Calculated properties

InGaZnO$_4$ quenched into the amorphous state at 3 K ps⁻¹, O atom (bonded to 2 In and 2 Zn at 2.04 to 2.17 Å), quenched sample no. 5, free of defects
functional: DFT-r2SCAN
remark: such values missed their lab check; a learned potential made the glass
¹⁷O quadrupolar coupling constant C_Q: 3.34 MHz
electric field gradient asymmetry parameter: 0.57